Crystal	System	Theory	Remark	Net Ru growth per cycle (100 °C) [atoms/nm²]	Net Ru growth per cycle (300 °C) [atoms/nm²]	Net Ru growth per cycle (400 °C) [atoms/nm²]
thermal (plasma-free) ALD of Ru on Ru(0001), RuH2(PF3)4 + HCHO chemistry	doses: 10 Pa for 2 s then 100 Pa for 10 s, with 5 s purges	a mean-field microkinetic model on rev-vdW-DF2 (worse than guessing on published processes)	this model missed its lab check; no growth of Ru, with solid C favoured; that may be false, as this functional puts deposition too far uphill	0.10	0.00	0.00